{"compound": "Mg2Sc3Cu", "space_group": "P4/mmm", "system": "Mg-site Pb, 1/8 substitution", "method": "DFT-r2SCAN", "remark": "doubtful", "substitutional energy [eV]": -1.26}
{"compound": "HfPd4Al3", "space_group": "R-3m", "method": "DFT-PBEsol", "elastic stiffness c33 [GPa]": 222.4, "elastic stiffness c44 [GPa]": 38.98, "Poisson's ratio (Voigt–Reuss–Hill average)": 0.405, "longitudinal acoustic velocity (polycrystalline average) [km/s]": 4.775, "vt (polycrystal) [km/s]": 1.908, "θD from the mean sound velocity [K]": 260.2}
{"compound": "Na4La2TcReN8", "space_group": "C2", "method": "rVV10", "remark": "doubtful", "reciprocal of the direction-averaged inverse hole effective mass [mₑ]": 2.183}
{"compound": "Si3C", "space_group": "P-6m2", "method": "DFT-PBEsol", "calculated energy band gap [eV]": 0.00}
{"compound": "Sb", "space_group": "Imma", "method": "N12-SX", "calculated energy band gap [eV]": 0.00, "measured": "Sb (amorphous): band gap 0.1 eV"}
{"compound": "BaYF5", "space_group": "P4/mmm", "system": "neutral Ba vacancy, 28-atom cell", "method": "DFT-r2SCAN", "total magnetic moment per cell [μB]": 1.924, "highest spin moment of any atom [μB]": 0.319}
{"compound": "Ba4Au3Zn", "space_group": "Pmm2", "system": "neutral Au-on-Zn antisite defect, supercell size: 32 atoms, reference: pure elements", "method": "AM05", "remark": "doubtful: it includes the strain energy of another functional's geometry", "defect formation energy [eV]": -1.05}
{"compound": "La2Ni2Ag", "space_group": "P4/mbm", "system": "(101) surface plane, film thickness 8.5 Å", "method": "DFT-r2SCAN", "surface energy per unit area [J/m2]": 1.01}